Computed values

- BaRuP(101) surface [P4/nmm, No. 129], slab thickness = 7.4 Å: r2SCAN work function 3.10 eV
- SrPbCu₄O₆ [C2/m, No. 12]: MACE-MPA-0 (machine-learned potential) volume 13.9 Å³ per atom
- Na₅HCl₄(11-20) surface [R-3m, No. 166], slab thickness = 5.8 Å: r2SCAN calculated smallest direct gap 3.615 eV
- LaNi₃Cu [Imma, No. 74], V(Ni)⁰ (6-fold site), 30 atoms per supercell: MS-PBEl density of states within about 0.4 eV of the Fermi level 0.864 states/eV per atom